Computed values

Formula & Symmetry & Method & V/N [Å³/atom] \\
\hline
CoN$_{2}$H$_{4}$ & No. 72 & r2SCAN+rVV10 & 8.6 \\
CoCuCs$_{3}$O$_{5}$ & No. 12 & GGA-PBEsol & 22.9 \\
NpTc2Si2 & I4/mmm & r²SCAN & 17.2 \\
Fe$_{2}$Cs$_{5}$O$_{6}$ & No. 12 & r2SCAN+rVV10 & 23.6 \\
CrNaPO$_{4}$ & No. 15 & r2SCAN+U+rVV10 & 11.5 \\
Sr2AsBr & R-3m & GGA-PBE & 33.8 \\
ordered VBr$_{0.5}$Cl$_{1.5}$ & No. 59 & r2SCAN+rVV10 & 22.0 \\
PbGeF$_{6}$ & No. 148 & HSE & 17.4 \\